r²SCAN+rVV10 with HSE06 band edges gives I4₁md TaP (001) on top of Pnma GeSe (100) (remark: this method failed a lab check: a barrier's change between two metals on one substrate) a Schottky barrier Φn of 0.10 eV and a Schottky barrier Φp of 1.23 eV.
r²SCAN+rVV10 predicts that the Cmc2₁ Cs₂Se₃ (010)/Cmme Pb₂OClF (010) interface has a work of separation (WoS) of 0.25 J/m², a shortest interatomic distance across the interface of 3.55 Å and an interfacial dipole energy of -1.29 eV.
r²SCAN+rVV10 with HSE06 band edges predicts that Im3̄m Cs (110) on top of Immm Na₂PtO₂ (001) (remark: this method failed a lab check: a barrier's change between two metals on one substrate) has a Schottky barrier Φn of 0.78 eV and a Schottky barrier Φp of 2.41 eV.
r²SCAN+rVV10 with HSE06 band edges predicts that the P6₃mc BeO (101̄0)/C2/c LiTa₃O₈ (010) heterojunction has a hole barrier from BeO into LiTa₃O₈ of 0.06 eV and an electron barrier from LiTa₃O₈ into BeO of 4.75 eV.
a dielectric-dependent hybrid+SOC predicts that the SrSnO₃/LaAlₓLu₁₋ₓO₃ (x = 0.75) heterojunction grown on GdScO₃(001) (remark: this method failed a lab check: barrier for electrons) has an electron barrier from SrSnO₃ into LaAl₀.₇₅Lu₀.₂₅O₃ of 2.567 eV.
r²SCAN+rVV10 predicts that the MoCdTeO₆ bilayer has a reversible work of separation per unit interface area of 0.549 J/m², a shear-mode force constant per unit area of 39.8 GPa/nm and an interlayer gap d_gap (nucleus to nucleus) of 1.224 Å.
r²SCAN+rVV10 with HSE06 band edges gives P6₃/mmc Ti₂AlN (0001) on top of Pnna GeAsSe (001) (remark: this method failed a lab check: a barrier's change between two metals on one substrate) a Schottky barrier Φn of 1.18 eV and a Schottky barrier Φp of 1.10 eV.
r²SCAN+rVV10 with HSE06 band edges gives P6₃/mmc Ti₃Al (101̄0) on top of P6₃mc MgTe (101̄0) (remark: this method failed a lab check: a barrier's change between two metals on one substrate) a Schottky barrier Φn of 1.41 eV and a Schottky barrier Φp of 1.70 eV.
r²SCAN+rVV10 with HSE06 band edges gives the P6₃mc CdSe (0001)A/P3̄m1 Ag₂BaS₂ (0001) heterojunction a hole barrier from CdSe into Ag₂BaS₂ of 0.28 eV and an electron barrier from Ag₂BaS₂ into CdSe of -0.25 eV.
r²SCAN+rVV10 gives the P6₃/mmc AlTi₄N₃ (0001)/Pnma BiCuS₂ (001) interface (remark: this method failed a lab check: work of separation) a work of separation (WoS) of 3.38 J/m².
r²SCAN+rVV10 predicts that Al(001) on TiSi-ended Ti5Si3(10−11) (Mn5Si3 structure) has an interfacial distance of 1.67 Å.
r²SCAN+rVV10 predicts that P63/mmc BN(0001) on P63/mmc Al5C3N(0001) has a work of separation (WoS) of 0.38 J/m², a shortest interatomic distance across the interface of 3.39 Å and an interfacial dipole energy of -0.31 eV.